Q: What does HISS give for Cl2 Po1 (P4/mmm, No. 123) (relaxed from Pmmm)?
A: The elastic stiffness coefficient c44 is -26.99 GPa and the total energy with respect to the P4/mmm structure is -1.18 meV per atom.

Task: estimate the MACE-MPA-0 (machine-learned potential) result for Fe1 Ni4 Pt4 (I4/mmm, No. 139).
Answer: elastic stiffness coefficient c44 123.7 GPa, ν (Hill average) 0.325, isotropic aggregate VP 4.820 km/s, isotropic aggregate VS 2.453 km/s and Debye temperature from elastic constants 345.3 K